Calculated properties

gas-phase reaction SiH3(iBu) → SiH3 + iBu / PBE0-D3(BJ) / DH_298 (bond dissociation enthalpy): 341.1 kJ mol⁻¹ / entropy of reaction, ΔS_rxn (T = 298 K, P = 1 bar): 172 J/(mol K)